Task: estimate the r2SCAN+rVV10 result for Rb2Ge2O5 (Cc).
Answer: V/N 18.5 Å^3/atom

Task: estimate the r2SCAN+rVV10 result for KLi2ZrP2 (P-3m1, no. 164).
Answer: frequency of the highest optical mode at q = 0 neglecting LO–TO splitting 470 cm-1, frequency of the lowest-lying optical mode 23 cm-1 and frequency of K vibrating in phase with its periodic images 52 cm-1

Q: What does PBEsol, with the gap widened to HSE06's give for Ag2ZnTeI2 (P3m1, no. 156) (carriers: electrons)?
A: The electronic dielectric constant with a scissor shift to the HSE06 band gap is 6.0 and the total (electronic + ionic) dielectric constant with the gap shifted to that of HSE06 is 8.5.

Task: estimate the PBE result for HfSeI2 (C2/m).
Answer: calculated Eg^dir 1.13 eV

Task: estimate the r2SCAN, from the optical spectrum result for HfTe3 (P21/m) (wavelength: 633, thickness: 10).
Answer: intraband plasma energy ħω_p 3.55 eV

Q: What does HSE06 give for CuNiCr2O6 (R3)?
A: The bandgap calculated with the HSE06 hybrid functional is 1.48 eV.

Q: What does an independent-particle absorption spectrum (r2SCAN, shifted to HSE06's gap) give for cubic K2SnBr6?
A: The optical absorption edge taken at α = 1 μm⁻¹ is 2.84 eV, the high-frequency dielectric constant ε∞ in the independent-particle approximation is 3.41, the spread in the absorption edge across light polarizations is 0.00 eV and the calculated absorption onset offset E_onset − Eg is 0.57 eV.

Q: What does Boltzmann equation in PET-MAD (on a structure that the potential relaxed and DFT didn't) give for Li2CaGeO4 (I-42m, no. 121) (temperature: 300)?
A: The MFP below which phonons contribute 50% of κ_lat at 300 K (ML potential, BTE) is 23.7 nm.

Q: What does r2SCAN give for MgPdCd (Pnma, no. 62)?
A: The total magnetic moment per atom is 0.00 μ_B/atom.

Q: What does r2SCAN give for ThS2 (Fm-3m)?
A: The enthalpy of formation is -2.31 eV atom⁻¹.
When ThS2 (orthorhombic, Pnma) is measured, the formation enthalpy is -627 kJ/mol.

Task: estimate the r2SCAN result for Rh3Sn (I4/mmm, no. 139).
Answer: enthalpy of formation -0.27 eV atom⁻¹

Task: estimate the r2SCAN result for LiIr2Si (Fm-3m, no. 225).
Answer: enthalpy of formation -0.74 eV atom⁻¹

Task: estimate the PBEsol result for TbInTa2O8 (P2, no. 3).
Answer: enthalpy of formation -2.85 eV atom⁻¹

Q: What does r2SCAN+rVV10 give for Zn4SBr6 (F-43m)?
A: The enthalpy of formation is -0.98 eV atom⁻¹.

Q: What does r2SCAN give for Na5PrW4O16 (I4_1/a, no. 88)?
A: The V/N is 14.4 Å^3/atom.

Task: estimate the PBE result for Sc2Nb3 (I4/mmm).
Answer: total magnetic moment per atom 0.00 μ_B/atom

Q: What does HSE06+D3 give for AgHgGaTe3 (Cc, no. 9)?
A: The V/N is 30.6 Å^3/atom.

Task: estimate the rev-vdW-DF2 result for Na2MgF4 (C2/m, no. 12).
Answer: enthalpy of formation -3.13 eV atom⁻¹

Q: What does a learned potential, harmonic, on a structure that the potential relaxed and DFT didn't give for Re2Sb4O13 (P2_1/c, no. 14)?
A: The lowest Γ-point optical phonon frequency from a machine-learned potential (negative if imaginary) is 28 cm-1, the highest zone-centre mode wavenumber from an ML force field neglecting LO/TO splitting is 979 cm-1, the phonon ω_min over cell-doubling q (ML potential, < 0 if imaginary) is 11 cm-1, the most negative phonon frequency (MLIP, 0 if no imaginary modes) is 0 cm-1, the highest phonon frequency from a machine-learned interatomic potential is 983 cm-1 and the MLIP-predicted mean phonon wavenumber is 347 cm-1.

Q: What does derived from strained cells' stresses (r2SCAN+rVV10) give for NaAsTe2 (R-3m) (temperature: 600, carriers: holes, doping: 19)?
A: The P-wave velocity VP is 3.6 km s⁻¹.

Q: What does HSE06+D3 give for HgH2PO4 (P-1)?
A: The calculated bandgap energy is 4.58 eV.

Task: estimate the r2SCAN result for ZnGaAl2Sb4 (I-42m).
Answer: V/N 28.9 Å^3/atom

Task: estimate the r2SCAN result for HfNbMo4 (P4/mmm, no. 123).
Answer: total magnetic moment per atom 0.00 μ_B/atom

Q: What does r2SCAN give for Co4AlB4 (Immm, no. 71)?
A: The V/N is 8.4 Å^3/atom.